Calculated properties

Compound & Symmetry & Case & Theory & QP energy gap E$_g$ from HSE06-based G0W0 [eV] & Minimum direct quasiparticle gap within a single spin channel (G_0W_0, HSE06 starting point) [eV] & CBM exchange splitting (G0W0, HSE06 starting point) [eV] & VBM spin splitting (G0W0, HSE06 starting point) [eV] \\
\hline
monoclinic NbWO$_5$ & C2/c & start: HSE06 & G0W0 from HSE06 & 1.31 & 1.34 & 0.00 & 0.00 \\